Simulation summary

formula	symmetry	system	method	remark	result
Sr2ZrTiO6	C2/m	neutral Sr vacancy, 30-atom cell	r2SCAN+rVV10	-	total spin magnetic moment of the cell 2 μ_B; largest atomic spin magnetic moment 0.224 μ_B
ε-MoO3	-	Pt at the Mo position, 25% Pt doping	r2SCAN+rVV10	-	total spin magnetic moment of the cell 2 μ_B; largest atomic spin magnetic moment 0.951 μ_B
La2Zr2O7	Fd-3m	Ti substituting for La, 1 in 8	GGA-PBEsol	-	total spin magnetic moment of the cell 1 μ_B; largest atomic spin magnetic moment 0.534 μ_B
Ba1 Co1 O7 P2	P-1	Sn at the P position (site 2 of 2), 1-in-8 replacement	GGA-PBEsol	-	total spin magnetic moment of the cell 13 μ_B; largest atomic spin magnetic moment 2.595 μ_B
Cu2CrGaO4	C2/m	Mg substituting for Cu, 1 in 8	r²SCAN	-	total spin magnetic moment of the cell 0.961 μ_B; largest atomic spin magnetic moment 2.580 μ_B
Ag2 Cs1 Hf1 Rb1 Se4	P2	neutral Hf antisite on the Ag site (site 2 of 2), 36-atom supercell	TM	-	total spin magnetic moment of the cell 0.986 μ_B; largest atomic spin magnetic moment 0.262 μ_B
As1 Bi1 O5 Sr1	P-1	neutral vacant As site, 32-atom supercell	DFT-LDA	-	total spin magnetic moment of the cell 1 μ_B; largest atomic spin magnetic moment 0.379 μ_B
Au2 Ni7	P-31m	neutral vacant Au site, 27-atom supercell	r²SCAN	doubtful	total spin magnetic moment of the cell 16.79 μ_B